- rhombohedral ordered IrSi0.25Ge0.75 (R3, no. 146): PBE density of states within about 0.4 eV of the Fermi level 0.207 states/eV per atom
- cubic Ni3CoSi8 (Pm-3m, no. 221), neutral antisite Si on the Ni sublattice, cell size N_atoms = 24: LDA density of states within about 0.4 eV of the Fermi level 0.269 states/eV per atom